Sc2CuGa2 (space group P4/mbm, no. 127), (100) surface plane, t_film = 6.4 Å by LDA => electronic density of states near the Fermi level (within about 0.2 eV) 1.010 states/eV per atom
ScTeSe (space group Cmcm, no. 63), (010) surface plane, t_film = 7.2 Å by r²SCAN+rVV10 => electronic density of states near the Fermi level (within about 0.2 eV) 1.587 states/eV per atom
BaZn2AsSb (space group P4/nmm, no. 129), (100) surface plane, t_film = 7.3 Å by PBEsol => electronic density of states near the Fermi level (within about 0.2 eV) 0.425 states/eV per atom
SrCoSi (space group P4/nmm, no. 129), (100) surface plane, t_film = 3.9 Å by HSE06 => electronic density of states near the Fermi level (within about 0.2 eV) 0.436 states/eV per atom
Sc3CoIn2 (space group P4/mmm, no. 123), (110) surface plane, t_film = 9.0 Å by r2SCAN => electronic density of states near the Fermi level (within about 0.2 eV) 0.632 states/eV per atom, spin polarisation in the vicinity of the Fermi level -16.53 %, maximum local spin moment 1.586 μ_B
FePd2Zn, (110) film, about 8 Å thick, with Ag for the outermost Zn by PBEsol => electronic density of states near the Fermi level (within about 0.2 eV) 0.663 states/eV per atom, maximum local spin moment 3.145 μ_B
Zr5Cu2Al (space group I4/mmm, no. 139), (100) surface plane, t_film = 8.6 Å by HSE06 => electronic density of states near the Fermi level (within about 0.2 eV) 0.800 states/eV per atom
Sc6GeS5 (space group C2/m), (010) surface, 5.5 Å film by PBEsol => electronic density of states near the Fermi level (within about 0.2 eV) 0.398 states/eV per atom
ScTa2Ru (space group Immm, no. 71), (010) surface plane, t_film = 9.0 Å by PBEsol => electronic density of states near the Fermi level (within about 0.2 eV) 0.889 states/eV per atom
Fe2ZnAl (space group I-4m2, no. 119), (100) surface plane, t_film = 7.2 Å by LDA => electronic density of states near the Fermi level (within about 0.2 eV) 0.875 states/eV per atom, spin polarisation in the vicinity of the Fermi level -46.79 %, maximum local spin moment 2.425 μ_B
NbPtPd4 (space group Cmmm, no. 65), (100) surface plane, t_film = 5.9 Å by rev-vdW-DF2 => electronic density of states near the Fermi level (within about 0.2 eV) 0.842 states/eV per atom
Ti3InN (space group C2/m) by PBEsol => electronic density of states near the Fermi level (within about 0.2 eV) 0.668 states/eV per atom
Ba2Zn2SiSn (space group P-6m2, no. 187) by HISS => electronic density of states near the Fermi level (within about 0.2 eV) 0.171 states/eV per atom
Ti2Co2Pd (space group P4/mbm, no. 127) by MS-B86bl => electronic density of states near the Fermi level (within about 0.2 eV) 0.934 states/eV per atom
Ti5Nb (space group Amm2), (010) surface, 9.8 Å film by r2SCAN => electronic density of states near the Fermi level (within about 0.2 eV) 1.266 states/eV per atom
Mg2Pd3Zn4 (space group C2/m, no. 12), (010) surface plane, t_film = 7.8 Å by HSE06 => electronic density of states near the Fermi level (within about 0.2 eV) 0.231 states/eV per atom
Pt4Cu3Al (space group C2/m, no. 12) by PBEsol (remark: doubtful: it relaxed to a cell whose proportions differ from the given one's by over 8%) => electronic density of states near the Fermi level (within about 0.2 eV) 0.379 states/eV per atom, arithmetic mean of the Voigt and Reuss shear moduli 72.67 GPa, Hill-averaged Young's modulus 196.6 GPa, C11 313.1 GPa, C12 171.2 GPa, C13 202.2 GPa
TiCo (space group Pnma, no. 62), (010) surface plane, t_film = 6.1 Å by HSE06 => electronic density of states near the Fermi level (within about 0.2 eV) 0.686 states/eV per atom
Mg2Y3In (space group P4/mmm, no. 123), (110) surface plane, t_film = 10.6 Å by v2-sregTM => electronic density of states near the Fermi level (within about 0.2 eV) 1.231 states/eV per atom
Sc5PtNi4 (space group P4/mmm) by HISS => electronic density of states near the Fermi level (within about 0.2 eV) 0.537 states/eV per atom
Mg4PdAu2 (space group R-3m, no. 166) by HSEsol => electronic density of states near the Fermi level (within about 0.2 eV) 0.281 states/eV per atom
Sc2ZnAl (space group P4/mmm), (110) surface, 7.0 Å film by r2SCAN => electronic density of states near the Fermi level (within about 0.2 eV) 0.813 states/eV per atom
Ca2MgAg3 (space group P-3m1, no. 164), (10-10) surface plane, t_film = 13.0 Å by HSEsol (remark: doubtful) => electronic density of states near the Fermi level (within about 0.2 eV) 0.502 states/eV per atom
Co3AlSi5 (space group C2/c, no. 15), (110) surface plane, t_film = 9.7 Å by r2SCAN => electronic density of states near the Fermi level (within about 0.2 eV) 0.542 states/eV per atom
TiCoAl2 (space group R-3m, no. 166), (11-20) surface plane, t_film = 8.3 Å by WC => electronic density of states near the Fermi level (within about 0.2 eV) 1.036 states/eV per atom, spin polarisation in the vicinity of the Fermi level -19.03 %, maximum local spin moment 1.135 μ_B
Ru3GeSi2 (space group P4/mmm, no. 123), (110) surface plane, t_film = 6.2 Å by PBEsol => electronic density of states near the Fermi level (within about 0.2 eV) 0.670 states/eV per atom
Y3PtZn3Si2 (space group P-62m), (10-10) surface, 17.6 Å film by HSE06 => electronic density of states near the Fermi level (within about 0.2 eV) 0.303 states/eV per atom
BaCoAuP (space group P4/nmm, no. 129), (100) surface plane, t_film = 3.8 Å by BEEF-vdW => electronic density of states near the Fermi level (within about 0.2 eV) 0.399 states/eV per atom, maximum local spin moment 0.000 μ_B
CrNi5Zn4 (space group P4/mmm, no. 123), (110) surface plane, t_film = 7.3 Å by r2SCAN (remark: doubtful) => electronic density of states near the Fermi level (within about 0.2 eV) 0.582 states/eV per atom
Ru4AuAl5 (space group P4/mmm, no. 123) by OFR2 => electronic density of states near the Fermi level (within about 0.2 eV) 0.527 states/eV per atom
Fe3Co2Pd (space group P4/mmm, no. 123), (110) surface plane, t_film = 7.7 Å by r2SCAN => electronic density of states near the Fermi level (within about 0.2 eV) 0.538 states/eV per atom, spin polarisation in the vicinity of the Fermi level -56.24 %, maximum local spin moment 3.267 μ_B
NbPtSi (space group Pnma, no. 62), (001) surface plane, t_film = 7.4 Å by r²SCAN+rVV10 => electronic density of states near the Fermi level (within about 0.2 eV) 0.693 states/eV per atom